First-principles data

Calculations on Sc2C3N6 [R-3c] (at 10 GPa) with DFT (r2SCAN) yield an effective mass of electrons of 1.11 m0.
Calculations on Li4Nb4SO7 [Cm] (+0.75% biaxial strain in the (001) plane) with DFT (PBEsol) yield an effective mass of electrons of 2.26 m0.
With r²SCAN+D4, we obtain for 15R-silicon carbide [R3m] (+2.25% shear strain between [11-20] and [1-100]) an effective mass of electrons of 0.35 m0. Experimentally, unstrained SiC (15R, R3m) has an electron mass of 1 m_e.
Calculations on thortveitite-type zinc pyrovanadate (+3.6% shear strain between [010] and [100]) with hybrid DFT (HSE06) (remark: doubtful: the cells may differ in a second way, such as a distortion that only some of them made, so their differences needn't come from the stated change) yield an effective mass of electrons of 1.48 m0.
With DFT (PBEsol), we obtain for Si2CN4 [Aea2] (+1% uniaxial strain along [010], other dimensions held) an effective mass of electrons of 1.00 m0.
Calculations on GeSiCSn [I212121] (-1% uniaxial strain along [010]) with hybrid DFT (HSE06) yield an effective mass of electrons of 0.30 m0.
Calculations on C4H12Br4FeP [F-43m] (at 0.5 GPa) with HISS (remark: doubtful) yield an effective mass of electrons of 1.99 m0.
Calculations on Cu2CdGeSe2Te2 [C2] with mBJ yield an effective mass of electrons of 0.11 m0.
With SG4, we obtain for Y4Ag4Se3STe4 [Pm] (remark: doubtful) an effective mass of electrons of 0.64 m0.
With DFT (PBEsol), we obtain for BaAg2GeS3Se [P21] an effective mass of electrons of 0.32 m0.
Calculations on C3H3BrN2O3 [P21/m] (+0.5% biaxial strain in the (001) plane) with DFT (LDA) (remark: doubtful) yield an effective mass of electrons of 5.23 m0.
With DFT (PBEsol), we obtain for Al6BAs7 [R3m] an effective mass of electrons of 0.10 m0.